{"formula": "bilayer of WSiGeN4 (N-Ge-N-W-N-Si-N from the bottom) on WSi2N4 in AbBcBbA CbBaBbC stacking", "case": "stacking written from the bottom layer up, anion sites capitalized, lattice mismatch fully accommodated by strain", "xc": "r2SCAN+rVV10", "remark": "not checked against measurements", "energy relative to the AbBcBbA BaAcAaB stacking [meV per unit cell]": 39.63, "interlayer distance between facing atomic planes [Å]": 3.031, "electrostatic potential difference (vacuum above minus vacuum below) [mV]": 531.8, "in-plane rigid-layer mode frequency [1/cm]": 9.3, "ω_LBM (rigid layers) [1/cm]": 26.2, "interlayer charge transfer (electrons moved from the lower to the upper layer) [×10¹² cm⁻²]": 0.56}